Computed values

Task: estimate the HSE06 (partly with r2SCAN force constants) + T-matrix and Boltzmann transport result for a Mg dopant on a Zn site in indium gallium zinc oxide [No. 160] (1 × 10²⁰ neutral defects per cm³, ordered configuration, averaged over crystal directions) (remark: the same calculation in r2SCAN missed its lab check; the real, disordered material conducts heat much less well).
Answer: LTC at room temperature with the defect modelled solely by its mass difference ΔM 24.2 W m⁻¹ K⁻¹ and LTC at room temperature with the defect modelled solely by changes in interatomic force constants 25.1 W m⁻¹ K⁻¹

Q: What does DFT-PBEsol give for tantalum nitride [No. 187] (WC prototype, fully relaxed shear in the (10$\bar{1}$0)[0001] slip system)?
A: The true shear stress τ at γ = 15% is 27.1 GPa and the true shear stress τ at γ = 17.5% is 26.1 GPa.